| Formula | Space group | Theory | Result |
|---|---|---|---|
| LaAuOS | No. 4 | r2SCAN meta-GGA | mean Bader effective charge QB of La 2.07 e; mean Bader effective charge QB of Au 0.04 e; mean Bader effective charge QB of O -1.36 e; mean Bader effective charge QB of S -0.75 e |
| AgC4PN4F2 | No. 57 | r2SCAN meta-GGA | mean Bader effective charge QB of Ag 0.79 e; mean Bader effective charge QB of C 0.59 e; mean Bader effective charge QB of P 3.59 e; mean Bader effective charge QB of N -1.28 e; mean Bader effective charge QB of F -0.80 e |
| Na2(OH)F | No. 11 | r²SCAN+rVV10 | mean Bader effective charge QB of Na 0.88 e; mean Bader effective charge QB of O -1.36 e; mean Bader effective charge QB of H 0.50 e; mean Bader effective charge QB of F -0.89 e |
| Sr2Pd4SnBi3 | P-4m2 | r²SCAN+rVV10 | mean Bader effective charge QB of Sr 1.43 e; mean Bader effective charge QB of Pd -0.71 e; mean Bader effective charge QB of Sn 0.15 e; mean Bader effective charge QB of Bi -0.05 e |
| Cu6GaO8 | No. 225 | r2SCAN meta-GGA | mean Bader effective charge QB of Cu 1.13 e; mean Bader effective charge QB of Ga 1.97 e; mean Bader effective charge QB of O -1.09 e |
| BaMg7Ag5 | No. 44 | r2SCAN meta-GGA | mean Bader effective charge QB of Ba 1.05 e; mean Bader effective charge QB of Mg 1.13 e; mean Bader effective charge QB of Ag -1.78 e |
| TaNi2Ir | No. 123 | r2SCAN meta-GGA | mean Bader effective charge QB of Ta 1.53 e; mean Bader effective charge QB of Ni -0.21 e; mean Bader effective charge QB of Ir -1.11 e |
| Rb2NbSe3 | No. 2 | r²SCAN+rVV10 | mean Bader effective charge QB of Rb 0.82 e; mean Bader effective charge QB of Nb 1.50 e; mean Bader effective charge QB of Se -1.04 e |
| Al2Te4O11 | No. 14 | r2SCAN meta-GGA | mean Bader effective charge QB of Al 2.60 e; mean Bader effective charge QB of Te 2.43 e; mean Bader effective charge QB of O -1.36 e |
| TcBe8Al3 | No. 156 | r2SCAN meta-GGA | mean Bader effective charge QB of Tc -4.33 e; mean Bader effective charge QB of Al 1.10 e |
| Y4Ni3C5 | No. 12 | r2SCAN meta-GGA | mean Bader effective charge QB of Y 1.73 e; mean Bader effective charge QB of Ni -0.29 e; mean Bader effective charge QB of C -1.21 e |
| Ni2Al5 | C2/c | r2SCAN meta-GGA | mean Bader effective charge QB of Ni -3.84 e; mean Bader effective charge QB of Al 1.53 e |